First-principles data

Formula & Symmetry & Case & Theory & Average displacement of first-nearest-neighbor atoms away from the defect site [Å] & Largest host-atom relaxation distance [Å] \\
\hline
TiMo & Cmmm & neutral Ti-on-Mo antisite, 32-atom cell & r2SCAN meta-GGA & 0.009 & 0.108 \\
HfN & I4/mmm & neutral N vacancy, under -1% of biaxial strain in the (001) plane, 32-atom cell & DFT (PBEsol) & -0.002 & 0.023 \\
Ti4GaAlC2 & P-6m2 & Ti_Ga^{0}, 32-atom supercell & DFT (PBE) & 0.008 & 0.047 \\
ordered Ni3Ge0.5Si0.5 & P4/mmm & V_Si^{0}, 32-atom supercell & DFT (PBE) & 0.004 & 0.079 \\
TiVO4 & Cmmm & v_O^{0} (next to 1 Ti and 2 V), 24-atom supercell & DFT (PBE) & 0.341 & 0.409 \\
W2Mo2Te5SSe2 & Cm & V_Te^{0} (site 5 of 5), 24-atom supercell & r2SCAN+rVV10 & -0.113 & 0.167 \\
pyrite iron disulphide & - & V_S^{0}, 24-atom supercell & r2SCAN meta-GGA & -0.002 & 0.259 \\
LiTi3S6 & P-3m1 & Li_Ti^{0} (site 2 of 2), 30-atom supercell & PBE+D3(BJ) & 0.035 & 0.199 \\
MgZn2O3 & Pmm2 & V_O^{0} (site 2 of 4), 24-atom supercell & r2SCAN meta-GGA & -0.137 & 0.275 \\
Sc3InAl2Sb6 & P4mm & neutral Al-on-In antisite, 48-atom cell & DFT (PBE) & -0.148 & 0.167 \\
Sb4SeTe5 & P1 & neutral Te vacancy (site 4 of 5), 30-atom cell & PBE+D3(BJ) & -0.162 & 0.509 \\
InGa2AlO6 & R3 & In_Ga^{0} (site 1 of 2), 40-atom supercell & DFT (PBEsol) & 0.117 & 0.158 \\
rocksalt tin monophosphide & Fm-3m & V_Sn^{0}, 32-atom supercell & DFT (PBE) & 0.096 & 0.096 \\
YSc2InN4 & P2/m & Y_In^{0}, 32-atom supercell & r2SCAN meta-GGA & 0.007 & 0.034 \\
ordered ZnS0.75Se0.25 & P3m1 & V_S^{0} (site 1 of 3), 32-atom supercell & r2SCAN meta-GGA & -0.218 & 0.575 \\
TaRu3 & Pm-3m & V_Ru^{0}, 32-atom supercell & DFT (PBEsol) & -0.018 & 0.034 \\